Computed values

Task: estimate the hybrid DFT (HSE06) result for a chlorine substitutional on selenium (site 2 of 2) in Pb7S4Se3 (space group C2/m, no. 12) (site fraction 1/9).
Answer: substitution energy E_sub -0.15 eV

Q: What does HISS+SOC give for a (11-20) slab of SrNa2O2 (space group P-3m1, no. 164) (7.5-Å-thick slab) (remark: doubtful: it includes the strain energy of another functional's geometry)?
A: The surface energy γ is 0.91 J/m^2.

Task: estimate the DFT (PBEsol) result for the (100) surface of Mn3Co (space group I4/mmm) (3.5 Å film).
Answer: average nearest-neighbor distance 2.375 Å, extent of the slab's atomic coordinates along the surface normal 4.337 Å and minimum interatomic distance 2.328 Å

Task: estimate the DFT (LDA) result for a silicon substitutional on aluminum (next to 12 Al) in Al7Ni (space group Fm-3m, no. 225) (site fraction 1/28) (remark: doubtful: it includes the strain energy of another functional's geometry).
Answer: substitution energy E_sub 0.16 eV